Calculations on Ti2SiC MAX phase with PBEsol yield a shear modulus μ of 131 GPa and an elastic modulus of 315 GPa.
With r2SCAN, we obtain for Pd5Se2 (C2/c, monoclinic) a shear modulus μ of 26 GPa and an elastic modulus of 72 GPa.
With r2SCAN, we obtain for KSr2BiF8 (I4/mmm, tetragonal) a shear modulus μ of 31 GPa and an elastic modulus of 81 GPa.
Calculations on Hf2Al (I4/mcm, tetragonal) with r2SCAN yield a shear modulus μ of 61 GPa and an elastic modulus of 156 GPa.
Calculations on MoCuGe24Si32P6 (P1) with r2SCAN yield a shear modulus μ of 56 GPa and an elastic modulus of 138 GPa.
Calculations on NaBaYF6 (P3, trigonal) with r2SCAN yield a shear modulus μ of 34 GPa and an elastic modulus of 87 GPa.
Calculations on Cr2MnFeAl2 (P4mm, tetragonal) with r2SCAN yield a shear modulus μ of 64 GPa and an elastic modulus of 158 GPa.
With r2SCAN, we obtain for Zr3BeP2 (Pnma, orthorhombic) a shear modulus μ of 100 GPa and an elastic modulus of 246 GPa.
With r²SCAN+rVV10, we obtain for HfCuGeAs (P4/nmm) a shear modulus μ of 78 GPa and an elastic modulus of 196 GPa.
Calculations on Fe5Cr(PO4)6 (R3, rhombohedral) with r²SCAN+U yield a shear modulus μ of 61 GPa and an elastic modulus of 162 GPa.
With r2SCAN, we obtain for Ti5Ni2Zn4 (Pbam, orthorhombic) a shear modulus μ of 59 GPa and an elastic modulus of 153 GPa.
Calculations on TiVAl2 (P4/mmm, tetragonal) with r2SCAN yield a shear modulus μ of 67 GPa and an elastic modulus of 169 GPa.